Simulation summary

Calculations on B₅O₃N₃ (Pmmn, No. 59) with r2SCAN yield a density of 2.28 g/cm³, an energy above competing phases of 34 meV/atom and a cohesive energy of 6.77 eV/atom.
With r²SCAN+rVV10, we obtain for Sb₂B₃N₃TeI (R32, No. 155) a bulk modulus of 51 GPa.
Calculations on Ag₂HfVO₅ (P4/nmm, No. 129) with r²SCAN+U yield a magnetic moment of 0.02 μB/atom.
Calculations on NiTiTe₂ (P3m1, No. 156) with r²SCAN+rVV10 yield a volume of 21.8 Å³/atom.